compound	case	functional	smallest-magnitude principal component of the carbon-13 HFC tensor [MHz]	¹³C hyperfine tensor eigenvalue with the second-largest absolute value [MHz]	largest-magnitude principal value of the ¹³C hyperfine tensor [MHz]	core contribution to A_iso(¹³C) [MHz]
4H-SiC	Au dopant on a Si site, 4H polytype, charge 0, spin 3/2, on the hexagonal site of Si, about C3v symmetry, nucleus: C with 4 Si at 1.87 to 1.89 Å, 4.8 Å from the atom with the most spin, mean of 3 alike	HSE06	2.97	3.02	6.00	-0.91
diamond (C)	B on a lattice site adjacent to B on a lattice site, charge -1, spin 1/2, about D3d symmetry, nucleus: C with 4 C at 1.53 to 1.54 Å, 3.81 Å from the atom with the most spin, mean of 6 alike	HSE06	3.03	3.14	5.98	-0.68